1. BaGaAlS4 in P4/nbm, (100) surface: r2SCAN+rVV10 specific surface energy 0.39 J m-2
2. YCo3B2 in P6/mmm, (10-11) surface, no spin: RPBE specific surface energy 1.91 J m-2